crystal & symmetry & functional & change of the mean refractive index with pressure [10⁻³ per GPa] & largest acousto-optic figure of merit for longitudinal sound [10⁻¹⁵ s³/kg] & largest Brillouin figure n⁷p²/ρv [10⁻⁹ m² s/kg] \\
\hline
BrCsI₂ & No. 160 & r2SCAN+rVV10 & 76.30 & 240.16 & 1805 \\